DFT results

At the r²SCAN level, an As dangling bond (backed by two Ga and one As) with added NH2 near the interface of Al2O3 on As-terminated GaAs(001) (depth 1.2 Å in GaAs from interface 2, between its lower As-terminated (001) face and Al₂O₃) (remark: one site in one model; the site was built around H, so may be tight; a lower structure may be missing; the passivant also bonds to other atoms; not checked against measurements) shows a BE relative to a free NH₂ radical (positive = bound), charge state -1 initial and final of 1.26 eV, an E_b (positive = bound) vs. free NH₂ radical, E_F = E_VBM of GaAs of 2.21 eV, an E_b relative to an isolated NH₂ radical (positive if bound), E_F at midgap of GaAs of 1.79 eV and an E_b(NH₂) relative to the isolated NH₂ radical, E_b > 0 if bound, E_F = E_C of GaAs of 1.36 eV.

According to HSE, a Si dangling bond (backed by three Si) with added NH₂ near the Si₂N₂O/Si(001) interface (in the silicon, 1.0 Å away from interface 2) (remark: one site in one model; the site was built around H, so may be tight; a lower structure may be missing; the passivant also bonds to other atoms; its depth differs with its charge; not checked against measurements) has a BE relative to a free NH₂ radical (positive = bound), charge state 0 initial and final of 3.07 eV, a binding energy (bound if positive) w.r.t. the free NH₂ radical, p-type limit with E_F at the VBM of Si of 3.07 eV, a NH₂ binding energy vs. the free radical, positive when bound, E_F at Si mid-gap of 3.07 eV and a NH₂ binding energy vs. the free radical, positive when bound, E_F at the Si CBM of 2.87 eV.